Computed values

- gaseous [AgBr]2: PBE0-D3(BJ) Ag-Br distance (centre to ligand) 2.596 Å, intrinsic atomic orbital charge on the central Ag 0.59 e, Bader charge on the central Ag 0.50 e, distance between the two central atoms 2.785 Å